Calculated properties

## NbRu3 (I4/mmm), (100) surface, 3.8 Å film
HSE results
remark: doubtful: it includes the strain energy of another functional's geometry
surface energy: 2.83 J/m2

## HfCu2In (110) surface (Fm-3m, cubic), film 8.9 angstroms in thickness
DFT-LDA results
remark: doubtful: it includes the strain energy of another functional's geometry
surface energy: 1.79 J/m2

## PdCuIn4 (100) surface (I422, tetragonal), film 13.2 angstroms in thickness
GGA-PBEsol results
surface energy: 0.92 J/m2

## Ti3W4 (0001) surface (R-3m, rhombohedral), film 12.7 angstroms in thickness
r²SCAN+SOC results
surface energy: 3.37 J/m2

## VCo8 (110) surface (I4/mmm, tetragonal), film 10.4 angstroms in thickness
MEAM (force field) results
surface energy: 2.20 J/m2

## In3Ga2P5 (010) surface (Imm2, orthorhombic), film 10.1 angstroms in thickness
r²SCAN+D3(BJ)-ATM results
surface energy: 0.89 J/m2

## GaAlN2 (010) surface (Pna21, orthorhombic), film 12.6 angstroms in thickness
CHGNet 0.3.0 (machine-learned potential) results
surface energy: 1.36 J/m2

## PbO2 (100) surface (C2/m, monoclinic), film 7.8 angstroms in thickness
GGA-PBEsol results
surface energy: 0.68 J/m2

## Pd3NiSb8 (0001) surface (R-3, rhombohedral), film 7.4 angstroms in thickness
SevenNet-0 (machine-learned potential) results
surface energy: 0.48 J/m2

## Rb2CuAuCl6 (I4/mmm), (100) surface, 14.0 Å film
r²SCAN results
surface energy: 0.16 J/m2

## SrPbSe2 (110) surface (P4/mmm, tetragonal), film 15.4 angstroms in thickness
BLYP results
remark: doubtful: it includes the strain energy of another functional's geometry
surface energy: 0.11 J/m2

## K2TeBr4I2 (001) surface (C2/m, monoclinic), film 12.9 angstroms in thickness
r²SCAN+SOC results
remark: doubtful: it includes the strain energy of another functional's geometry
surface energy: 0.06 J/m2

## VCu2 (101) surface (I4/mmm, tetragonal), film 9.8 angstroms in thickness
MS-PBEl results
remark: doubtful: it includes the strain energy of another functional's geometry
surface energy: 2.18 J/m2

## SrPd2ZnAl (100) surface (I-4m2, tetragonal), film 8.3 angstroms in thickness
PET-OMat-S (machine-learned potential) results
surface energy: 0.83 J/m2

## Ruddlesden-Popper Sr2TiO4 (I4/mmm), (100) surface, 7.7 Å film
SevenNet-0 (machine-learned potential) results
surface energy: 0.88 J/m2

## WO2 (110) surface (Fm-3m, cubic), film 13.8 angstroms in thickness
HSE12s results
remark: doubtful: it includes the strain energy of another functional's geometry
surface energy: 0.30 J/m2

## YPdGe2 (001) surface (Cmcm, orthorhombic), film 6.4 angstroms in thickness
GGA-PBEsol results
surface energy: 1.14 J/m2

## HfZrMoZn (110) surface (P4mm, tetragonal), film 11.9 angstroms in thickness
GGA-PBEsol results
surface energy: 2.05 J/m2

## ScNb2B6 (10-10) surface (P6/mmm, hexagonal), film 9.3 angstroms in thickness
r²SCAN results
surface energy: 3.67 J/m2

## Ca5Ag4Zn (110) surface (P4/mmm, tetragonal), film 7.8 angstroms in thickness
GGA-PBEsol results
surface energy: 0.72 J/m2

## YbPt3 (111) surface (Pm-3m, cubic), film 9.3 angstroms in thickness
r²SCAN+rVV10 results
remark: doubtful: it includes the strain energy of another functional's geometry
surface energy: 1.85 J/m2

## NiSeO3 (Pnma), (100) surface, 5.8 Å film
GGA-PBEsol results
remark: not the ground state
surface energy: 0.53 J/m2

## Sr2CuFeO3S (100) surface (P4/nmm, tetragonal), film 9.6 angstroms in thickness
SevenNet-0 (machine-learned potential) results
surface energy: 0.71 J/m2

## NaPSe3 (100) surface (P-1, triclinic), film 11.8 angstroms in thickness
HSE results
surface energy: 0.09 J/m2

## NaMg2AlS4 (100) surface (I-42m, tetragonal), film 12.0 angstroms in thickness
BLYP results
remark: doubtful: it includes the strain energy of another functional's geometry
surface energy: 0.64 J/m2

## Ti2Au2C (10-11) surface (R-3m, rhombohedral), film 5.2 angstroms in thickness
r²SCAN results
surface energy: 1.61 J/m2

## Ba3In2As4 (110) surface (C2/m, monoclinic), film 12.5 angstroms in thickness
MS1 results
remark: doubtful: it includes the strain energy of another functional's geometry
surface energy: 0.41 J/m2

## Sc4SnBiN2 (11-20) surface (P-6m2, hexagonal), film 5.0 angstroms in thickness
r²SCAN results
surface energy: 1.29 J/m2

## Pb4Se3Te (110) surface (P4/mmm, tetragonal), film 6.2 angstroms in thickness
HSE results
surface energy: 0.10 J/m2

## In2Al3PAs4 (010) surface (Cm, monoclinic), film 6.1 angstroms in thickness
TM results
remark: doubtful: it includes the strain energy of another functional's geometry
surface energy: 0.80 J/m2

## CaLaCuTe3 (010) surface (P21/m, monoclinic), film 6.4 angstroms in thickness
MACE-MPA-0 (machine-learned potential) results
surface energy: 0.59 J/m2

## Mg2Cd3STe4 (010) surface (Cm, monoclinic), film 9.0 angstroms in thickness
GGA-PBEsol results
surface energy: 0.32 J/m2